DFT results

Crystal, Space group, Functional, Density of states within about 0.4 eV of the Fermi energy [states/eV per atom]
As4Hf3Ni4, P1, HSE06, 0.162